Relaxed structures from a DFT study of these cases:
- the reaction Ga* + CF3COOH(g) → Ga(CF3COO)* + H* (on O) at a top Ga atom (originally bonded to 3 O) on bare β-Ga2O3(010)
- a top Ga atom (originally bonded to 3 O) carrying 1 CF3COO (the surface has 1 H on its O atoms) on bare β-Ga2O3(010)

They can include metastable forms and reference structures, such as a clean host or a free molecule. Learned potentials proposed many of the starting structures, and made any amorphous part.

A slab (C2F3Ga48HO74), relaxed in r2SCAN+rVV10 with the first 40 atoms held:
128
Lattice="11.595 0 0 -2.9132 11.8541 0 0 0 27.5" pbc="T T F"
O 1.456 0.069 6.014
O 7.253 0.069 6.014
O 1.499 3.641 6.036
O 7.296 3.641 6.036
O 4.134 3.983 6
O 9.931 3.983 6
O -1.263 7.878 6
O 4.535 7.878 6
O 1.372 8.219 6.035
O 7.17 8.219 6.035
O 1.416 11.791 6.014
O 7.213 11.791 6.014
Ga 1.415 1.8 6.404
Ga 7.213 1.8 6.404
Ga -0.049 4.481 6.366
Ga 5.748 4.481 6.366
Ga 2.92 7.38 6.366
Ga 8.718 7.38 6.366
Ga 1.456 10.06 6.404
Ga 7.253 10.06 6.404
Ga 4.34 0.983 7.488
Ga 10.137 0.983 7.488
Ga 3.006 4.064 7.471
Ga 8.803 4.064 7.471
Ga -0.135 7.796 7.471
Ga 5.663 7.796 7.471
Ga -1.469 10.877 7.488
Ga 4.329 10.877 7.488
O 0.099 5.854 7.574
O 5.896 5.854 7.574
O 2.772 6.006 7.574
O 8.57 6.006 7.574
O 0.068 2.008 7.723
O 5.866 2.008 7.723
O 2.818 2.07 7.684
O 8.616 2.07 7.684
O 0.053 9.79 7.684
O 5.85 9.79 7.684
O 2.803 9.852 7.722
O 8.6 9.852 7.722
O 9.986 4.083 9.049
O 4.293 0.006 9.093
O 10.092 0.027 9.119
O 1.555 3.876 9.125
O 7.363 3.875 9.114
O 4.181 4.07 9.058
O -1.311 7.791 9.057
O 4.481 7.776 9.052
O 1.316 7.983 9.126
O 7.104 7.986 9.117
O 4.376 11.833 9.119
O -1.421 11.852 9.092
Ga 1.323 1.9 9.248
Ga 7.133 1.885 9.249
Ga 0.01 4.926 9.192
Ga 5.806 4.9 9.172
Ga 2.86 6.934 9.194
Ga 8.662 6.955 9.18
Ga 7.335 9.976 9.249
Ga 1.55 9.957 9.251
Ga 2.985 4.007 10.541
Ga 8.797 4.036 10.524
Ga 5.676 7.828 10.519
Ga -0.124 7.85 10.543
Ga 4.326 1.015 10.606
Ga -1.449 10.844 10.605
Ga 10.114 1.02 10.668
O 0.138 1.877 10.736
O 5.936 1.888 10.734
O 2.775 2.059 10.662
O 8.57 2.075 10.667
O 0.056 5.948 10.697
O 2.821 5.911 10.699
O 5.846 5.912 10.686
O 8.62 5.949 10.692
O 0.098 9.797 10.662
O 5.897 9.785 10.674
O 2.738 9.983 10.738
O 8.532 9.976 10.734
Ga 4.356 10.845 10.67
O 10.044 4.042 12.034
O 4.43 7.797 12.04
O 1.502 3.874 12.123
O 4.241 3.933 12.086
O 7.307 3.881 12.1
O -1.372 7.912 12.091
O 1.378 7.988 12.125
O 7.163 7.977 12.118
O 4.244 0.067 12.23
Ga 5.772 4.899 12.228
O -1.363 11.791 12.227
O 10.038 0.043 12.252
Ga 7.13 1.882 12.333
Ga 0.004 4.979 12.298
Ga 2.861 6.873 12.303
Ga 8.696 6.916 12.281
Ga 7.359 9.991 12.333
O 4.433 11.828 12.252
Ga 1.221 1.871 12.356
Ga 1.659 9.985 12.362
Ga 5.711 7.842 13.34
Ga 4.352 1.454 13.422
Ga 2.886 4.106 13.409
Ga 8.759 4.071 13.358
Ga -0.016 7.749 13.404
Ga -1.468 10.409 13.425
Ga 10.118 1.192 13.712
O 8.622 2.279 13.698
O 5.851 9.613 13.715
Ga 4.35 10.698 13.721
O 0.079 2.007 13.764
O 5.946 2.03 13.769
O 2.796 2.28 13.773
O 2.977 5.843 13.793
O 8.468 5.822 13.769
O -0.031 6.01 13.79
O 5.977 6.035 13.769
O 0.085 9.577 13.77
O 2.811 9.849 13.762
O 8.529 9.845 13.774
H 7.005 5.941 13.953
O 9.765 0.308 15.379
O 4.663 11.594 15.39
C 8.664 0.058 15.917
C 8.672 0.175 17.461
F 8.958 1.437 17.805
F 6.702 11.229 17.967
F 4.588 11.698 17.991
